1. NiAg2 in #139: r2SCAN meta-GGA (remark: doubtful: the average over energy may be far from the value at the Fermi level itself, and can even change the other way) mean density of states in a window of roughly ±0.2 eV centred on E_F 0.670 states/eV per atom, Fermi velocity averaged over the Fermi surface 4.546 10⁵ m/s
2. hexagonal Pd2Ge, biaxially strained by +2% in the (0001) plane: r2SCAN meta-GGA mean density of states in a window of roughly ±0.2 eV centred on E_F 0.235 states/eV per atom, E_strained − E_unstrained 4.889 meV atom⁻¹, half-trace of the in-plane stress tensor (compression negative) 1.985 GPa
3. TaNiCu2 in #123: rev-vdW-DF2 mean density of states in a window of roughly ±0.2 eV centred on E_F 0.693 states/eV per atom, Fermi velocity averaged over the Fermi surface 3.210 10⁵ m/s
4. Zn5Ag in #123: HISS mean density of states in a window of roughly ±0.2 eV centred on E_F 0.218 states/eV per atom